Calculated properties

formula; case; theory; remark; length of the shortest oxygen–aluminum bond [angstrom]; longest O–Al bond length [angstrom]; H···A contact length of the accepted hydrogen bond (D = O) [angstrom]
Al2O3 (amorphous, 7.2 surface OH per nm²); "surface O atom (bonded to 3 Al; accepting an H bond from O; 2.9 Å below the adsorbate-free surface's top heavy atom) beside intact adsorbed thiophene, adsorption density 0.90 nm⁻²"; r2SCAN+rVV10; "one small patch, and a learned potential made the glass; the surface is metastable, as it has a lower form; a bond of the surface opens"; 1.78; 1.99; 1.52